First-principles data

## beta-Sn3N4 (P63/m)
PBE results
remark: doubtful: the gap is so narrow that the bands may be inverted
mean electron mass: 0.10 m_e

## thortveitite-type Mn2P2O7
PBEsol results
remark: not the ground state
largest spin moment on one atom: 4.107 μB

## FeB-type TiSi (100) surface (Pnma, orthorhombic), 16.3 Å thick
r2SCAN results
work function: 2.87 eV

## trigonal BaCoO2 (P3121, trigonal)
LDA results
remark: doubtful
density of states within about 0.4 eV of the Fermi level: 0.693 states/eV per atom